Simulation summary

Crystal  Symmetry  System  Method  Remark  Result
zinc telluride  F-43m  extrinsic Frank partial, b = 1/3⟨111⟩, line direction ⟨110⟩, stacking fault on (111), lowest-energy core structure found, dislocation dipole array with core separation 22 Å  HSE06 on r²SCAN geometries  this method missed its lab check  highest filled level above the bulk valence band (over both cores, with a bulk gap of 2.24 eV) 0.48 eV; lowest empty level above the bulk valence band (over both cores, with a bulk gap of 2.24 eV) 1.79 eV
silicon carbide  F-43m  30-degree Shockley partial, Burgers vector 1/6⟨112⟩, line along ⟨110⟩, glide plane (111), core structure: shuffle set, without the glide set's core column, dipole array with cores 14 Å apart  DFT-r2SCAN  the same calculation in HSE06 missed its lab check; the cell has little or no gap, so it may not be converged; bands overlap or are partly filled  highest filled level above the bulk valence band (over both cores, with a bulk gap of 1.72 eV) 1.00 eV; lowest empty level above the bulk valence band (over both cores, with a bulk gap of 1.72 eV) 1.34 eV
gallium arsenide  F-43m  undissociated 60° dislocation, Burgers vector 1/2⟨110⟩, line along ⟨110⟩, glide plane (111), core structure: Ga core: glide set, with a 5/7 ring and a single period; As core: glide set, with a 5/7 ring and its core atoms paired along the line, dipole array with cores 20 Å apart  HSE06 on r²SCAN geometries  this method missed its lab check  highest filled level above the bulk valence band (over both cores, with a bulk gap of 1.36 eV) 0.36 eV; lowest empty level above the bulk valence band (over both cores, with a bulk gap of 1.36 eV) 1.05 eV